{"compound": "Zn₂Ge₂Bi₃As", "space_group": "#5", "system": "on the lattice of Zn2Sn2Bi3As", "method": "HSEsol+SOC", "density of states within about 0.2 eV of the Fermi energy [states/eV per atom]": 0.077}
{"compound": "BaGa", "space_group": "#63", "method": "optB88-vdW", "calculated VBM–CBM gap [eV]": 0.00}
{"compound": "Li₂InYSe₄", "space_group": "#10", "method": "r2SCAN meta-GGA", "remark": "doubtful", "ε(0)": 27.5}
{"compound": "MnWPt10", "space_group": "C2/m", "method": "r2SCAN-L", "remark": "not the ground state; doubtful", "density of states within about 0.4 eV of the Fermi energy [states/eV per atom]": 0.907}